Simulation summary

| Compound | Symmetry | Method | Result | observed |
|---|---|---|---|---|
| molybdenum zirconium nitride (MoZrN₂) | P4/mmm | PBEsol | density 8.253 g/cm³; mean distance to the nearest neighbour 2.210 Å; lattice constant a 3.125 Å; lattice constant c 4.434 Å; mean distance from the Mo site to its 6 nearest neighbours 2.212 Å | - |
| W-Cu-Ni-Al compound W₂CuNiAl₈ | P4/mmm | PBEsol | density 5.641 g/cm³; mean distance to the nearest neighbour 2.550 Å; lattice constant a 6.142 Å; lattice constant c 5.506 Å; mean distance from the W site to its 10 nearest neighbours 2.608 Å | - |
| indium | P6₃/mmc | PBEsol | density 7.544 g/cm³; mean distance to the nearest neighbour 3.291 Å; lattice constant a 3.297 Å; lattice constant c 10.74 Å; mean distance from the In site to its 12 nearest neighbours 3.294 Å | In (distorted fcc, I4/mmm): density 7.3 g/cm³ |
| A-type lutetium oxide | - | PBEsol | density 10.51 g/cm³; mean distance to the nearest neighbour 2.215 Å; lattice constant a 3.563 Å; lattice constant c 5.718 Å; mean distance from the Lu site to its 7 nearest neighbours 2.315 Å | Lu2O3 (Ia-3): density 9.42 g/cm³ (theoretical density) |